Ca₂Au₄Zn₃Sn (P4̄m2, no. 115), neutral Ca-on-Zn antisite (Ca_{Zn}) (5-fold site), 30-atom supercell
functional: r2SCAN meta-GGA
mean outward NN displacement Δr around the defect: 0.309 Å
largest host-atom relaxation distance: 0.432 Å

LaAu3 (P63/mmc)
functional: HSE06 hybrid DFT
theoretical energy gap: 0.00 eV

AlB₂PAs₂(100) (Imm2, no. 44), 8.8 Å thick
functional: DFT (PBEsol)
CBM depth below vacuum: 4.83 eV

V₄CrMn(110) (P4/mmm, no. 123), 6.1 Å thick
functional: r2SCAN meta-GGA
theoretical energy gap: 0.00 eV

Ca₅Mg₄Y (P4/mmm, no. 123)
functional: PET-OMAD-S (machine-learned potential)
volume per atom: 31.2 Å³ per atom

Sc6SnSe5 (C2/m), Ta substituting for Sc (site 1 of 2), 1 in 24
functional: DFT (PBEsol)
electronic density of states near the Fermi level (within about 0.4 eV): 0.526 states/eV per atom

calcium strontium orthosilicate (SrCaSiO₄) (P2₁/m, no. 11), neutral vacancy on the Si sublattice (V_{Si}), 28-atom supercell
functional: optB88-vdW
theoretical maximum bandgap in the neighbourhood of the Fermi energy: 2.817 eV
theoretical energy separation between the highest filled and lowest empty states: 2.817 eV

Mg₂YAg(110) (F4̄3m, no. 216), 12.4 Å thick
functional: r2SCAN+D3(BJ)+SOC
remark: doubtful: it includes the strain energy of another functional's geometry
specific surface energy: 1.18 J m-2

YCu₃P₂ (P3̄m1, no. 164)
functional: r2SCAN meta-GGA
theoretical energy gap: 0.00 eV

ScAu₃(001) (Pmmn, no. 59), 14.9 Å thick
functional: HSE06 hybrid DFT
theoretical energy gap: 0.00 eV

SnGe₂ (Imma, no. 74)
functional: r2SCAN meta-GGA
volume per atom: 26.7 Å³ per atom

GdPtSi(110) (I4₁md, no. 109), 4.3 Å thick
functional: HSE06 hybrid DFT
theoretical energy gap: 0.00 eV